First-principles data

SrAg2As2O7 in P1; r2SCAN meta-GGA; theoretical minimum direct energy gap 1.84 eV
Li2AcV2O6 in P4/mmm; r2SCAN meta-GGA; stabilisation energy of non-collinear magnetic order with respect to the lowest-energy collinear order 0.0 meV per magnetic atom; energy lowering due to spin noncollinearity with the structure frozen 0.0 meV per magnetic atom; noncoplanar stabilization energy relative to the most stable coplanar or collinear spin configuration 0.0 meV per magnetic atom; energy lowering from the trial's own spin structure to the most stable one found, whether collinear or non-collinear 0.0 meV per magnetic atom; net magnetic moment per magnetic atom with unconstrained spin directions 0.00 Bohr magnetons; magnetization allowing for noncollinear spins 0.00 T
AlRe4O12 in P21/c; r2SCAN meta-GGA; compression modulus 170 GPa
SrNi5P3 in Cmcm; r2SCAN meta-GGA; D_calc 6.52 g cm⁻³; E_hull (compound itself excluded from the hull) -12 meV atom⁻¹; cohesive energy E_c 4.68 eV/atom; DOS at the Fermi level 0.49 per eV per atom